DFT results

compound	symmetry	case	method	remark	result
NaMoSO	R3m	(112̄0)-oriented surface, 4.6 Å slab	r2SCAN+rVV10	doubtful: it includes the strain energy of another functional's geometry	surface energy 0.6 J/m2
Y₂CO	R3̄m	-	PBE	-	average DOS within approximately ±0.4 eV of the Fermi level 0.139 states/eV per atom
beta-Li₃Sb	-	(110)-oriented surface, 4.6 Å slab	MACE-MPA-0 (machine-learned potential)	-	surface energy 0.5 J/m2
ordered Sn₀.₂₅Ge₀.₅Si₀.₂₅O₂	Pm	-	PBE	-	harmonic mean of the directional hole effective masses 1.428 m_e
CrNbO₄	I4̄m2	nitrogen-for-oxygen substitution (NO) (next to 1 Cr and 2 Nb), x_N = 25%	SCAN	-	average DOS within approximately ±0.4 eV of the Fermi level 0.124 states/eV per atom; spin polarisation near the Fermi level 99.96 %; total spin moment per cell 2 μB; maximum spin magnetic moment on a single atom 2.193 μB
HfSnS2Se2	Pm	neutral Hf interstitial, 24-atom cell, from the pure elements	r2SCAN+rVV10	doubtful: it includes the strain energy of another functional's geometry	E_f -2.9 eV
ordered Al₀.₇₅In₀.₂₅As₀.₂₅Sb₀.₇₅	R3m	-	PBEsol	-	calculated smallest direct gap 0.684 eV
YIn2N3	Immm	(001) surface, 14.9 Å film	SevenNet-l3i5 (machine-learned potential)	-	surface energy 1.6 J/m2
BiSbTe₃	R3m	free-standing 2D crystal, 1L	MACE-MPA-0+D3(BJ) (machine-learned potential)	-	cleaving energy 0.5 J/m2
Ta₂VOs	Fm3̄m	neutral osmium vacancy (Vac_{Os}), calculated in a cell of 32 atoms	PBE	-	average DOS within approximately ±0.4 eV of the Fermi level 0.867 states/eV per atom
ordered CoTa₂.₅Nb₀.₅S₆	P321	-	PBEsol	-	heat of formation -1.1 eV/atom
Hf₂TiSe₃Te₃	Cm	-	r2SCAN	-	average DOS within approximately ±0.2 eV of the Fermi level 0.209 states/eV per atom
IrNi₃GeSi₃	Pm	antimony-for-silicon substitution (SbSi) (next to 2 Ge, 1 Ir and 5 Ni), x_Sb = 16.7%	PBEsol	-	average DOS within approximately ±0.4 eV of the Fermi level 0.320 states/eV per atom
cubic perovskite SrTiO₃	-	chromium-for-titanium substitution (CrTi), 1 of 8 replaced	LDA+U	-	total spin moment per cell 2 μB; maximum spin magnetic moment on a single atom 2.322 μB
SrSi	Cmcm	(100)-oriented surface, 4.7 Å slab	LDA	-	average DOS within approximately ±0.2 eV of the Fermi level 1.250 states/eV per atom
HfZr2CN2	P-3m1	Si substituting for C, 1 in 4	PBEsol	-	substitution energy E_sub 3.6 eV
Ru₃Ni	Cmc2₁	-	MACE-MPA-0 (machine-learned potential)	without LO-TO splitting	highest Γ-point phonon frequency 216 cm-1
rock-salt ZrN	Fm-3m	C substituting for N, 6.25% C	r2SCAN	-	length of lattice vector a 4.596 angstrom; mean distance between the dopant and its 6 nearest neighbours 2.281 angstrom; change in average atomic volume 0.527 %
AlNbO₄	Pbcn	neutral niobium antisite on the aluminum site (NbAl), 48-atom host supercell, chemical potentials taken from the elemental phases	r2SCAN	-	E_f 3.2 eV
GaAlAsSb	P3m1	(11-20) surface, 4.2 Å film	HSEsol	-	E_vac − E_VBM 5.8 eV
Zr₂As₃Se	P4mm	neutral arsenic antisite on the selenium site (AsSe), 24-atom host supercell, chemical potentials taken from the elemental phases	PET-OMat-S (machine-learned potential)	-	E_f 0.6 eV
rhombohedral Bi₂Se₃	-	free-standing 2D crystal, N = 2 layers	PBE+D3(BJ)	-	E_vac − E_CBM 5.1 eV
W₂MoS₅Se	Cm	free-standing 2D crystal, N = 2 layers	HSE06@PBE	doubtful	E_vac − E_CBM 3.8 eV
K₂MnF₄	I4/mmm	-	MACE-MPA-0+D3(BJ) (machine-learned potential)	-	atomic volume 17 Å³ per atom
Mn₃Co₃SO₅	P31m	-	PBEsol	not the ground state	density ρ 6.039 g/cm³; average nearest-neighbor distance 1.987 angstrom; length of lattice vector a 5.360 angstrom; cell parameter along the c axis 5.015 angstrom; average distance from S to its 6 nearest neighbors 2.283 angstrom; average distance from O to its 6 nearest neighbors 2.184 angstrom
Hf₂ZrMoO₈	Amm2	-	WC	-	maximum spin magnetic moment on a single atom 1.640 μB
H4MnO2Br2	C2/m	-	PBE	-	atomic volume 16 Å³ per atom
NbGeSb	P4/nmm	(100)-oriented surface, 3.7 Å slab	PBEsol	-	surface energy 1.6 J/m2
hcp Ru	P63/mmc	(10-10) surface, 11.6 Å film	LDA	-	surface energy 3.6 J/m2
Fe2B	I4/mcm	neutral Fe-on-B antisite, 24-atom cell	PBEsol	-	mean outward relaxation of the nearest neighbours around the defect 0.067 angstrom; max. displacement of host atoms 0.085 angstrom
wurtzite CdSe	-	(101̄0)-oriented surface, 7.6 Å slab	LDA	doubtful: it includes the strain energy of another functional's geometry	surface energy 0.4 J/m2
ordered Cd₀.₅Zn₀.₅Se	R3m	-	r2SCAN	-	length of lattice vector a 4.159 angstrom; cell parameter along the c axis 20.60 angstrom; density ρ 5.418 g/cm³; average nearest-neighbor distance 2.504 angstrom; minimum distance between any two atoms 2.444 angstrom